Crystal, Space group, Case, Method, Remark, Result
Cu2Al2SSe3, #5, -, HSE06 hybrid DFT, -, computed direct band gap 2.459 eV
InGaAs2, #122, -, PET-OMAD-S (machine-learned potential), -, formation enthalpy -0.25 eV per atom
Pt3Au, #123, -, r2SCAN meta-GGA, -, electron-phonon resistivity at 300 K 14.3 micro-ohm cm
MgHg3SeTe3, #160, -, PET-OMat-S (machine-learned potential), -, formation enthalpy -0.34 eV per atom
Zr2SiGe, #31, -, HSE06 hybrid DFT, -, computed Eg 0.00 eV
La2BCl, R-3m, -, DFT (PBEsol), -, formation enthalpy -0.85 eV per atom
TiSi2-type RuAl2, -, at 3 gigapascals, r2SCAN meta-GGA, -, lowest Γ-point phonon frequency excluding acoustic modes (imaginary reported as negative) 136.5 cm⁻¹
Bi2P2Te4I3Br, #8, -, PET-OMat-S+D3(BJ) (machine-learned potential), -, average volume per atom 32.8 Å³/atom
Na2ZnSiSe4, #121, -, r2SCAN+D3(BJ), -, average volume per atom 22.0 Å³/atom
Nb2VCN2, #38, -, DFT (PBEsol), -, density of electronic states g(E) within roughly 0.4 eV on either side of the Fermi level 0.476 states/eV per atom
half-Heusler HfIrBi, F-43m, -, r2SCAN meta-GGA, -, bulk modulus B0 152 GPa
GeSi4C, #44, with the lattice vectors of SnSi4C, HSE06 hybrid DFT, doubtful, computed direct band gap 0.290 eV
CsRbAl2S4, #5, -, DFT (PBEsol), -, "lowest Γ-point phonon frequency excluding acoustic modes (imaginary reported as negative) 33.58 cm⁻¹; orientationally averaged electronic relative permittivity εr,∞ 3.584; isotropically averaged refractive index n(λ → ∞) 1.893"
Y4Bi3Sb, Cmmm, -, HSE06 hybrid DFT, -, average volume per atom 30.9 Å³/atom
Y2ScCu, #99, -, PET-OMat-S (machine-learned potential), -, "elastic constant C44 31.91 GPa; isotropic Poisson ratio (VRH) 0.291; speed of sound (longitudinal, polycrystalline) 4.035 km s⁻¹; transverse elastic wave velocity in the polycrystal 2.190 km s⁻¹; Debye temperature from elastic constants 249.7 K"
SbO, #164, -, DFT-LDA, -, average volume per atom 17.0 Å³/atom
NbPd2Zn, #69, with the lattice vectors of VPd2Zn, DFT (PBEsol), -, computed Eg 0.00 eV
Cd3Hg2Se5, #119, +1% [100] uniaxial strain, HSE06 hybrid DFT, -, average volume per atom 29.3 Å³/atom
WNiPt3, #8, -, PET-OMat-S (machine-learned potential), -, "shear modulus (VRH average) 97.00 GPa; polycrystalline Young's modulus (Hill) 258.2 GPa; maximum zone-centre phonon frequency ω_max of the modelled cell 203.3 cm⁻¹; energy of mixing ΔE_mix (reference states: WNi4 and WPt4, both in space group I4/m) -25.10 meV atom⁻¹; isotropic Poisson ratio (VRH) 0.331; speed of sound (longitudinal, polycrystalline) 4.527 km s⁻¹"
NbRe3, #131, -, HSEsol+SOC, -, density of electronic states g(E) within roughly 0.2 eV on either side of the Fermi level 0.649 states/eV per atom
Sc2GeSb, #166, -, r2SCAN meta-GGA, -, formation enthalpy -0.88 eV per atom
Si2CN4, Aea2, +2.4% uniaxial strain along [100], HSE06 hybrid DFT, without LO-TO splitting, highest-frequency Γ mode without LO–TO splitting 2356 cm⁻¹
Cu2HgBr3I, #1, -, HSE06 hybrid DFT, -, formation enthalpy -0.56 eV per atom
ScAlO3, R3c, -, r2SCAN meta-GGA, -, formation enthalpy -3.58 eV per atom